Formula	Space group	System	Theory	Remark	Height of the crossing point above the initial-state minimum in the configuration coordinate diagram, hole capture at q = +1 [eV]
monoclinic HfO2	P21/c	nitrogen-for-oxygen substitution, 3-coordinate O site, mean O–Hf bond length 2.08 Å, spin-only moments 1 μB (charge +2) and 0 μB (charge +1), charge +2 in a higher-lying local minimum	HSE06 hybrid DFT	one charge is never the lowest (negative U); the host also self-traps holes; from an extrapolated curve; such barriers missed their lab check, and real ones can be far lower	0.02